{"compound": "In5Ge", "system": "film with its surfaces parallel to the (010) planes, around 8 angstroms thick, outermost indium swapped out for tin", "method": "hybrid DFT (HSE06)", "work function φ [eV]": 3.74}
{"compound": "ScTiP", "space_group": "P4/nmm", "system": "(001) surface, 14.1 Å film", "method": "DFT (r2SCAN)", "work function φ [eV]": 2.41}
{"compound": "Cu3In", "space_group": "#194", "system": "(0001)-oriented surface, film thickness 10.7 Å", "method": "MS-PBEl", "remark": "doubtful", "work function φ [eV]": 4.54}
{"compound": "Rb2AcOsO6", "space_group": "#225", "system": "(110)-oriented surface, film thickness 9.2 Å", "method": "DFT (r2SCAN)", "work function φ [eV]": 3.49}
{"compound": "Ag2In2Sn", "space_group": "#127", "system": "(101)-oriented surface, film thickness 6.1 Å", "method": "r2SCAN+SOC", "work function φ [eV]": 4.09}
{"compound": "Au2Cu2Sn", "space_group": "#127", "system": "(100)-oriented surface, film thickness 13.8 Å", "method": "DFT (r2SCAN)", "work function φ [eV]": 4.40}
{"compound": "Co2Si3", "system": "film with its surfaces parallel to the (0001) planes, around 9 angstroms thick, outermost silicon swapped out for germanium", "method": "hybrid DFT (HSE06)", "work function φ [eV]": 4.81}
{"compound": "B3N2As", "space_group": "#119", "system": "(100)-oriented surface, film thickness 4.2 Å", "method": "DFT (PBEsol)", "remark": "doubtful", "work function φ [eV]": 4.82}
{"compound": "NbNi3", "space_group": "P63/mmc", "system": "(10-10) surface, 8.8 Å film", "method": "hybrid DFT (HSE06)", "work function φ [eV]": 4.48}
{"compound": "Zr2O", "space_group": "P-3m1", "system": "(11-20) surface, 6.5 Å film", "method": "MS-PBEl", "work function φ [eV]": 2.75}
{"compound": "YPd2Sn", "space_group": "#194", "system": "(10-10)-oriented surface, film thickness 7.8 Å", "method": "mBEEF", "work function φ [eV]": 3.67}
{"compound": "Mg4PdAu2", "space_group": "#166", "system": "(0001)-oriented surface, film thickness 7.3 Å", "method": "DFT-LDA", "work function φ [eV]": 3.63}
{"compound": "ScPd2Ga", "space_group": "#225", "system": "(110)-oriented surface, film thickness 15.6 Å", "method": "hybrid DFT (HSE06)", "work function φ [eV]": 4.00}
{"compound": "YC", "space_group": "#12", "system": "(010)-oriented surface, film thickness 8.7 Å", "method": "DFT (r2SCAN)", "work function φ [eV]": 3.20}
{"compound": "LiTaCoAl", "space_group": "#216", "system": "(110)-oriented surface, film thickness 4.2 Å", "method": "DFT (r2SCAN)", "work function φ [eV]": 3.30}
{"compound": "W2Al5", "space_group": "#127", "system": "(100)-oriented surface, film thickness 4.6 Å", "method": "HISS", "remark": "doubtful", "work function φ [eV]": 4.56}
{"compound": "RuIrPd", "space_group": "#156", "system": "(11-20)-oriented surface, film thickness 6.8 Å", "method": "DFT-LDA", "work function φ [eV]": 4.75}
{"compound": "TiTaW2", "space_group": "#44", "system": "(010)-oriented surface, film thickness 9.0 Å", "method": "vdW-DF2", "work function φ [eV]": 4.90}
{"compound": "FePdNi4", "space_group": "#12", "system": "(110)-oriented surface, film thickness 12.8 Å", "method": "OFR2", "work function φ [eV]": 4.63}
{"compound": "Zr2ZnAl", "space_group": "Amm2", "system": "(010) surface, 10.1 Å film", "method": "DFT (r2SCAN)", "work function φ [eV]": 3.28}
{"compound": "Y4C2Te", "system": "film with its surfaces parallel to the (11-20) planes, slab thickness of about 7 Å, indexed in the ordered cell, Te atoms nearest the surface replaced with Se", "method": "DFT (r2SCAN)", "work function φ [eV]": 2.71}
{"compound": "CoNi2Al4", "space_group": "C2/m", "system": "(100) surface, 8.7 Å film", "method": "DFT (r2SCAN)", "work function φ [eV]": 4.30}
{"compound": "Fe4Zn3", "system": "film with its surfaces parallel to the (001) planes, ~10 Å slab cut parallel to {100} of the cubic parent structure, with Ag occupying the outermost Zn sites", "method": "DFT (PBEsol)", "work function φ [eV]": 4.42}
{"compound": "GaGe2Bi", "space_group": "#122", "system": "(110)-oriented surface, film thickness 6.4 Å", "method": "HSEsol", "remark": "doubtful", "work function φ [eV]": 4.65}
{"compound": "La2Mn2O3Se2", "space_group": "#139", "system": "(100)-oriented surface, film thickness 6.0 Å", "method": "DFT (PBEsol)", "remark": "not the ground state", "work function φ [eV]": 3.04}
{"compound": "Cu8Si", "space_group": "#139", "system": "(100)-oriented surface, film thickness 7.5 Å", "method": "hybrid DFT (HSE06)", "work function φ [eV]": 4.34}
{"compound": "NbIrIn", "space_group": "P-62m", "system": "(10-10) surface, 20.0 Å film", "method": "DFT (r2SCAN)", "work function φ [eV]": 4.42}
{"compound": "V3Mo2Rh", "space_group": "#123", "system": "(110)-oriented surface, film thickness 8.6 Å", "method": "DFT (PBEsol)", "work function φ [eV]": 4.76}
{"compound": "V2GaC MAX phase", "system": "(11-20)-oriented surface, film thickness 4.4 Å", "method": "DFT (r2SCAN)", "work function φ [eV]": 4.20}
{"compound": "Sc2SnO2", "space_group": "I4/mmm", "system": "(100) surface, 7.1 Å film", "method": "DFT-LDA", "work function φ [eV]": 3.39}
{"compound": "TaWCN", "space_group": "#187", "system": "(11-20)-oriented surface, film thickness 5.8 Å", "method": "r2SCAN+SOC", "work function φ [eV]": 4.59}
{"compound": "ZrInTe", "space_group": "#139", "system": "(100)-oriented surface, film thickness 8.0 Å", "method": "DFT (r2SCAN)", "work function φ [eV]": 4.41}